Calculated properties

Task: estimate the r2SCAN meta-GGA result for AgCr$_{3}$Se$_{8}$ in #12 (nonmagnetic calculation).
Answer: density of states within about 0.4 eV of the Fermi energy 0.720 states/eV per atom and energy referenced to the state obtained from a ferromagnetic (FM) initial guess 673.9 meV per Cr atom

Q: What does rVV10 give for Hf$_{2}$S$_{8}$TaZr in #156?
A: The density of states within about 0.4 eV of the Fermi energy is 0.263 states/eV per atom, the arithmetic mean of the Voigt and Reuss shear moduli is 26.20 GPa, the VRH Young's modulus is 64.87 GPa, the elastic stiffness coefficient c$_{11}$ is 137.8 GPa, the elastic stiffness coefficient c$_{12}$ is 30.00 GPa and the elastic stiffness coefficient c$_{13}$ is 11.61 GPa.

Task: estimate the GGA-PBEsol result for YZrTiNi9 in R3m (-1% biaxial strain in the (0001) plane).
Answer: density of states within about 0.4 eV of the Fermi energy 1.062 states/eV per atom, energy relative to the unstrained structure 2.818 meV atom⁻¹ and average in-plane stress (tensile positive) -3.687 GPa

Q: What does HSE06 hybrid DFT give for GdSn$_{3}$ in #123 ([110] axis strained uniaxially by -1.5%)?
A: The density of states within about 0.4 eV of the Fermi energy is 0.403 states/eV per atom and the maximum site-projected spin moment is 7.188 Bohr magnetons.